DFT results

orthorhombic Zn3Cd3C2Se2 (Cmm2, orthorhombic) was studied in PBEsol (remark: doubtful: it includes the strain energy of another functional's geometry), where its E_form equals 0.39 eV per atom.